DFT results

Within r²SCAN, the (001) surface plane of cubic V (vanadium) [Fd3̄m] (thickness t = 6.3 Å) is found to have a mean NN distance of 2.326 Å, a distance between the top and bottom atomic planes of the slab of 5.092 Å and a shortest nearest-neighbor distance of 1.942 Å.
Within r²SCAN, Au incorporated on the Pt sublattice (7-fold site) in hexagonal Pt₃SrSi₂ [P6₃/mmc] (1 out of 18) is found to have a substitution energy E_sub of 1.15 eV.
Within r²SCAN, O incorporated on the P sublattice in hexagonal Pb₃Zr₅P [P6₃/mcm] (1 out of 4) is found to have a substitution energy E_sub of -1.53 eV.
A neutral Mo-on-vanadium antisite defect (next to 6 S) in trigonal ordered MoVS₃.₅Se₀.₅ [P3m1] (36-site supercell) was studied in HISS, where its total spin moment per cell equals 5.012 μB and its maximum atom-resolved spin moment equals 1.279 μB.
A neutral Nb-on-Ti antisite defect (site 2 of 2) in orthorhombic Ti₂WNbO₈ [Cmm2] (24-atom cell, μi = μi(pure element)) was studied in HSE06 (remark: doubtful: it includes the strain energy of another functional's geometry), where its E_form equals 1.50 eV.
Zr incorporated on the Ti sublattice (site 4 of 4) in tetragonal NbTi₄Hf₂N₇ [I4mm] (with 25% zirconium) was studied in TM, where its DOS within ~0.4 eV of EF equals 0.410 states/eV per atom.
Within r2SCAN+SOC, tetragonal Ga₄V₂Ca [I4/mmm] is found to have a DOS within ~0.2 eV of EF of 0.583 states/eV per atom.
Within PBEsol, the (001) surface plane of tetragonal Sc₂Ge [P4/nmm] (thickness t = 14.8 Å) is found to have a DOS within ~0.2 eV of EF of 0.689 states/eV per atom.
rhombohedral Al₃Ga₄P₄As₃ [R3m] was studied in r²SCAN, where its lattice constant a equals 3.924 Å and its unit-cell edge length c equals 67.34 Å.
Within LDA, orthorhombic Cu₃Ag₅ [Pmm2] (remark: doubtful: it includes the strain energy of another functional's geometry) is found to have an E_f of 0.10 eV atom⁻¹.
Within PBEsol, Y incorporated on the Sn sublattice in zeta′-SnAu₅ (1 out of 4) (remark: doubtful) is found to have a substitution energy E_sub of -2.22 eV.
A neutral vacancy on the Cd sublattice (site 1 of 3) in monoclinic ordered Cd₀.₇₅Zn₀.₂₅Te [Pm] (32-site supercell) was studied in CAM-B3LYP (remark: doubtful: differences from other cells or methods may come from unequal k-meshes, smearings or other settings), where its calculated largest Eg near the Fermi energy equals 2.135 eV, its calculated electronic gap between occupied and empty levels equals 2.135 eV, its total spin moment per cell equals 2 μB and its maximum atom-resolved spin moment equals 0.322 μB.
The (0001) surface plane of trigonal Co₂Y₃ [P3̄m1] (thickness t = 11.6 Å) was studied in r²SCAN, where its surface formation energy equals 0.77 J/m^2.
The (001) surface of WPt2 [Cmcm] (4.5 Å film) was studied in EAM (force field), where its surface formation energy equals 2.03 J/m^2.
Within MACE-MPA-0 (machine-learned potential), Co incorporated on the Fe sublattice (10-fold site) in orthorhombic Fe₆B₂Si [Immm] (1 out of 24) is found to have a substitution energy E_sub of -0.17 eV.
Within rMS-RPBEl, tetragonal Ga₄Ir₃RuY₂ [P4̄m2] is found to have a DOS within ~0.4 eV of EF of 0.486 states/eV per atom.